Calculated properties

r²SCAN predicts that Pd<sub>5</sub>In<sub>2</sub>Sb (I4/mmm) has a CIE 1976 lightness of 78, an a* (CIELAB colour) of 1, a b* coordinate in CIELAB colour space of 8 and a CIELAB chroma C* of 8.
r²SCAN gives CaPaAsO2 (I4mm) a mean atoms-in-molecules (AIM) charge on Ca of 1.54 e, a mean atoms-in-molecules (AIM) charge on Pa of 2.53 e, a mean atoms-in-molecules (AIM) charge on As of -1.48 e and a mean atoms-in-molecules (AIM) charge on O of -1.29 e.
r²SCAN predicts that NiRh<sub>3</sub>As<sub>2</sub> (Ibam) has a Ni 3d projected DOS at the Fermi level (states/eV per Ni atom) of 0.44, a Rh 4d projected DOS at the Fermi level (states/eV per Rh atom) of 0.56, an As 4s projected DOS at the Fermi level (states/eV per As atom) of 0.048 and an As 4p projected DOS at the Fermi level (states/eV per As atom) of 0.15.
r²SCAN gives Ti<sub>6</sub>IrGa<sub>5</sub> (Immm) a Ti–Ga nearest-neighbor distance of 2.73 Å, a Ti–Ir nearest-neighbor distance of 2.74 Å and a shortest Ga–Ga distance of 2.75 Å.
r²SCAN gives RbSc<sub>3</sub>F<sub>10</sub> (Pmma) a density of states effective mass for electrons of 3.3 m0, an effective conduction band density of states (300 K) of 1.5e+20 cm⁻³, an energy of the next conduction band above the lowest one of 0.03 eV, a hole effective mass m<sub>h</sub>* of 5.1 m0, a DOS effective mass m*<sub>DOS</sub> (holes) of 11 m0 and a 300 K effective density of valence-band states N<sub>V</sub> of 9e+20 cm⁻³.
r2SCAN+U+rVV10 shifted to the HSE06 gap gives Rb3Mn2Br2Cl5 (I4/mmm) an E<sub>onset</sub> (direct absorption, α = 1/μm) of 5.44 eV, a calculated absorption onset relative to the band gap of 0.22 eV, an E<sub>onset</sub> (direct absorption, α = 10/μm) of 5.76 eV, an absorption coefficient at 589 nm from direct transitions of 0.00 per μm and an ideal solar cell efficiency for a 0.5 μm thick absorber with direct absorption only of 0.0 %.
r²SCAN predicts that NaAgCu<sub>2</sub>Se<sub>2</sub> (P-3m1) has a n(Ag 4d) per atom summed over filled states of 9.9, a mean energy of the filled silver 4d states measured from the Fermi level of -4.56 eV, a n(Cu 3d) per atom summed over filled states of 9.8, a mean energy of the filled copper 3d states measured from the Fermi level of -2.56 eV, a n(Se 4p) per atom summed over filled states of 5.0 and a mean energy of the filled selenium 4p states measured from the Fermi level of -3.85 eV.
r2SCAN+U predicts that Ni<sub>2</sub>Co<sub>3</sub>Te<sub>3</sub>O<sub>16</sub> (Cm) has a Pugh's ratio B/G of 1.77, a longitudinal sound velocity of 5.85 km/s, a transverse speed of sound of 3.32 km/s, a mean sound velocity v<sub>m</sub> of 3.69 km/s, a Debye temperature (Θ<sub>D</sub>) of 489 K and a minimum lattice thermal conductivity of 1.4 W/(m·K).